DyCu(TeO3)2Cl in #14 / r2SCAN+U / formation enthalpy -1.82 eV atom⁻¹
Nb6RhPt in Pm-3 / r2SCAN / formation enthalpy -0.39 eV atom⁻¹
Li2TaSbO6 in #146 / r2SCAN / formation enthalpy -2.39 eV atom⁻¹
Cs2RhCl2F4 in #139 / r2SCAN / formation enthalpy -2.14 eV atom⁻¹
Ta2Nb3B6 in #65 / r2SCAN / formation enthalpy -0.85 eV atom⁻¹
ScZr5 in #65 / r2SCAN / formation enthalpy 0.07 eV atom⁻¹
Y2PtGe2 in #127 / r2SCAN / formation enthalpy -1.05 eV atom⁻¹
Rb2CaNiF6 in #225 / r2SCAN+U / formation enthalpy -3.20 eV atom⁻¹